Computed values

Task: estimate the PBEsol+DMFT result for Cu_{Pb}× in PbCuAsO₄ in P-1, no. 2 (28-atom cell).
Answer: largest long-lived d-shell local moment in the paramagnetic state 0.963 μB and largest instantaneous d-shell moment m_inst 0.989 μB

Task: estimate the WC result for ordered PbS₀.₂₅Se₀.₇₅ in P2₁/m, no. 11 (remark: doubtful).
Answer: electron band mass 0.12 m_e